Calculated properties

compound	symmetry	theory	result
orthorhombic FrYZnPo$_3$	Cmcm, orthorhombic	r2SCAN+rVV10	electric field gradient V$_{zz}$ at Fr 9.22 ×10²¹ V/m²; η$_Q$(Fr) 0.48; electric field gradient V$_{zz}$ at Y 2.63 ×10²¹ V/m²; η$_Q$(Y) 0.38; electric field gradient V$_{zz}$ at Zn -2.27 ×10²¹ V/m²; η$_Q$(Zn) 0.66
monoclinic Ca$_3$NbO$_6$	P2$_1$/c, monoclinic	DFT (r2SCAN)	electric field gradient V$_{zz}$ at Nb 4.67 ×10²¹ V/m²; η$_Q$(Nb) 0.85; Nb quadrupolar coupling magnitude 36.1 MHz; maximum niobium nuclear quadrupole resonance (NQR) frequency 5.65 MHz
triclinic CdCoP$_2$O$_7$	P1, triclinic	r2SCAN+U	electric field gradient V$_{zz}$ at Cd 13.3 ×10²¹ V/m²; η$_Q$(Cd) 0.25; electric field gradient V$_{zz}$ at Co 7.98 ×10²¹ V/m²; η$_Q$(Co) 0.91; Co quadrupolar coupling magnitude 81.1 MHz; maximum cobalt nuclear quadrupole resonance (NQR) frequency 15.8 MHz
orthorhombic Sc$_2$HfFe	Pnma, orthorhombic	DFT (r2SCAN)	electric field gradient V$_{zz}$ at Sc -2.90 ×10²¹ V/m²; η$_Q$(Sc) 0.36; Sc quadrupolar coupling magnitude 15.4 MHz; maximum scandium nuclear quadrupole resonance (NQR) frequency 3.26 MHz; electric field gradient V$_{zz}$ at Hf -13.8 ×10²¹ V/m²; η$_Q$(Hf) 0.51
Ba2Ca3Sn4	P21/c	DFT (r2SCAN)	electric field gradient V$_{zz}$ at Ba 8.05 ×10²¹ V/m²; η$_Q$(Ba) 0.73; Ba quadrupolar coupling magnitude 46.0 MHz; maximum barium nuclear quadrupole resonance (NQR) frequency 24.9 MHz
cubic Y$_{12}$Pd$_6$Al	Im-3, cubic	DFT (r2SCAN)	electric field gradient V$_{zz}$ at Al 0.00 ×10²¹ V/m²
tetragonal ScPdPtAu	I-4m2, tetragonal	DFT (r2SCAN)	electric field gradient V$_{zz}$ at Sc -1.64 ×10²¹ V/m²; η$_Q$(Sc) 0.00; Sc quadrupolar coupling magnitude 8.75 MHz; maximum scandium nuclear quadrupole resonance (NQR) frequency 1.87 MHz; electric field gradient V$_{zz}$ at Pd 8.74 ×10²¹ V/m²; η$_Q$(Pd) 0.00
tetragonal Ni$_9$In$_2$Sb	P4/mmm, tetragonal	DFT (r2SCAN)	electric field gradient V$_{zz}$ at In 0.16 ×10²¹ V/m²; η$_Q$(In) 0.00; In quadrupolar coupling magnitude 2.93 MHz; maximum indium nuclear quadrupole resonance (NQR) frequency 0.489 MHz; electric field gradient V$_{zz}$ at Sb 1.32 ×10²¹ V/m²; η$_Q$(Sb) 0.00
Na2CuMnI6	R3	r2SCAN+U+rVV10	electric field gradient V$_{zz}$ at Cu 3.10 ×10²¹ V/m²; η$_Q$(Cu) 0.00; Cu quadrupolar coupling magnitude 16.5 MHz; maximum copper nuclear quadrupole resonance (NQR) frequency 8.25 MHz; electric field gradient V$_{zz}$ at Mn 0.45 ×10²¹ V/m²; η$_Q$(Mn) 0.00
orthorhombic Ca$_2$FeO$_4$	Pbam, orthorhombic	r2SCAN+U	electric field gradient V$_{zz}$ at Ca -3.21 ×10²¹ V/m²; η$_Q$(Ca) 0.21; Ca quadrupolar coupling magnitude 3.16 MHz; maximum calcium nuclear quadrupole resonance (NQR) frequency 0.675 MHz; electric field gradient V$_{zz}$ at Fe -5.88 ×10²¹ V/m²; η$_Q$(Fe) 0.41
tetragonal BaAu$_3$Sn	I4mm, tetragonal	DFT (r2SCAN)	electric field gradient V$_{zz}$ at Ba -5.94 ×10²¹ V/m²; η$_Q$(Ba) 0.00; Ba quadrupolar coupling magnitude 33.9 MHz; maximum barium nuclear quadrupole resonance (NQR) frequency 17.0 MHz; electric field gradient V$_{zz}$ at Sn -1.37 ×10²¹ V/m²; η$_Q$(Sn) 0.00
monoclinic sodium calcium plutonium selenide Na2CaPuSe4	P2/m, monoclinic	r2SCAN+rVV10	electric field gradient V$_{zz}$ at Ca 0.65 ×10²¹ V/m²; η$_Q$(Ca) 0.32; Ca quadrupolar coupling magnitude 0.641 MHz; maximum calcium nuclear quadrupole resonance (NQR) frequency 0.136 MHz
triclinic CuHTe	P-1, triclinic	r2SCAN+rVV10	electric field gradient V$_{zz}$ at Cu -1.86 ×10²¹ V/m²; η$_Q$(Cu) 0.13; Cu quadrupolar coupling magnitude 9.89 MHz; maximum copper nuclear quadrupole resonance (NQR) frequency 4.96 MHz; electric field gradient V$_{zz}$ at H 3.20 ×10²¹ V/m²; η$_Q$(H) 0.00
AgCu2F8	P21/c	DFT (r2SCAN)	electric field gradient V$_{zz}$ at Ag -19.3 ×10²¹ V/m²; η$_Q$(Ag) 0.13; electric field gradient V$_{zz}$ at Cu -23.2 ×10²¹ V/m²; η$_Q$(Cu) 0.03; Cu quadrupolar coupling magnitude 124 MHz; maximum copper nuclear quadrupole resonance (NQR) frequency 61.8 MHz
Na4Al3Si3O12I	P-43n	DFT (r2SCAN)	electric field gradient V$_{zz}$ at Na 0.68 ×10²¹ V/m²; η$_Q$(Na) 0.00; Na quadrupolar coupling magnitude 1.71 MHz; maximum sodium nuclear quadrupole resonance (NQR) frequency 0.854 MHz; electric field gradient V$_{zz}$ at Al -0.21 ×10²¹ V/m²; η$_Q$(Al) 0.00
moctezumite (PbUTe$_2$O$_8$)	-	r2SCAN+rVV10	electric field gradient V$_{zz}$ at Pb -23.0 ×10²¹ V/m²; η$_Q$(Pb) 0.63; electric field gradient V$_{zz}$ at U 71.8 ×10²¹ V/m²; η$_Q$(U) 0.75
SrCaLa2Se4	P2/m	r2SCAN+rVV10	electric field gradient V$_{zz}$ at Sr 0.32 ×10²¹ V/m²; η$_Q$(Sr) 0.94; Sr quadrupolar coupling magnitude 2.36 MHz; maximum strontium nuclear quadrupole resonance (NQR) frequency 0.364 MHz; electric field gradient V$_{zz}$ at Ca 0.11 ×10²¹ V/m²; η$_Q$(Ca) 0.14
BaAg2SnSe4	I222	r2SCAN+rVV10	electric field gradient V$_{zz}$ at Sn -0.85 ×10²¹ V/m²; η$_Q$(Sn) 0.83; electric field gradient V$_{zz}$ at Se 26.3 ×10²¹ V/m²; η$_Q$(Se) 0.75
tetragonal Sr$_2$Pt$_4$AlGe$_3$	P-4m2, tetragonal	DFT (r2SCAN)	electric field gradient V$_{zz}$ at Sr 1.71 ×10²¹ V/m²; η$_Q$(Sr) 0.53; Sr quadrupolar coupling magnitude 12.6 MHz; maximum strontium nuclear quadrupole resonance (NQR) frequency 2.05 MHz; electric field gradient V$_{zz}$ at Al -1.03 ×10²¹ V/m²; η$_Q$(Al) 0.00
hexagonal ZrPtP	P-6m2, hexagonal	DFT (r2SCAN)	electric field gradient V$_{zz}$ at Zr 1.14 ×10²¹ V/m²; η$_Q$(Zr) 0.00; Zr quadrupolar coupling magnitude 4.85 MHz; maximum zirconium nuclear quadrupole resonance (NQR) frequency 1.45 MHz; electric field gradient V$_{zz}$ at P -2.60 ×10²¹ V/m²; η$_Q$(P) 0.00
monoclinic Cu$_2$ZnF$_8$	P2$_1$/c, monoclinic	DFT (r2SCAN)	electric field gradient V$_{zz}$ at Cu -25.8 ×10²¹ V/m²; η$_Q$(Cu) 0.04; Cu quadrupolar coupling magnitude 137 MHz; maximum copper nuclear quadrupole resonance (NQR) frequency 68.5 MHz; electric field gradient V$_{zz}$ at Zn -1.94 ×10²¹ V/m²; η$_Q$(Zn) 0.85
orthorhombic ScCuAl$_2$	Cmcm, orthorhombic	DFT (r2SCAN)	electric field gradient V$_{zz}$ at Sc -1.64 ×10²¹ V/m²; η$_Q$(Sc) 0.99; Sc quadrupolar coupling magnitude 8.74 MHz; maximum scandium nuclear quadrupole resonance (NQR) frequency 1.68 MHz; electric field gradient V$_{zz}$ at Cu 2.97 ×10²¹ V/m²; η$_Q$(Cu) 0.37
monoclinic Y$_4$BiAs$_2$Se	P2/m, monoclinic	r2SCAN+rVV10	electric field gradient V$_{zz}$ at Bi 2.27 ×10²¹ V/m²; η$_Q$(Bi) 0.18; Bi quadrupolar coupling magnitude 23.2 MHz; maximum bismuth nuclear quadrupole resonance (NQR) frequency 3.86 MHz; electric field gradient V$_{zz}$ at Se -2.56 ×10²¹ V/m²; η$_Q$(Se) 0.39
Pd4Cu2Ag3	C2/m	DFT (r2SCAN)	electric field gradient V$_{zz}$ at Cu 0.87 ×10²¹ V/m²; η$_Q$(Cu) 0.81; Cu quadrupolar coupling magnitude 4.65 MHz; maximum copper nuclear quadrupole resonance (NQR) frequency 2.57 MHz